Computed values

Calculations on the (100) surface of Rb5Au3O2 (space group Pbam) (14.6 Å film) with HISS yield an E_vac − E_VBM of 3.79 eV.
Calculations on the (11-20) surface of CsRbY2Se4 (space group P-6m2) (8.4 Å film) with hybrid DFT (HSE06) yield an E_vac − E_VBM of 4.84 eV.